Calculated properties

r²SCAN gives Pd2BeSi (#225) a density of 8.33 g/cm³, an energy above competing phases of 97 meV/atom, a cohesive energy of 4.63 eV/atom and a states at Fermi level of 0.32 per eV per atom.

r²SCAN predicts that Pd3Bi2Te2 (P-3m1) has a density of 9.83 g/cm³, an energy above competing phases of 29 meV/atom, a cohesive energy of 3.38 eV/atom and a states at Fermi level of 0.45 per eV per atom.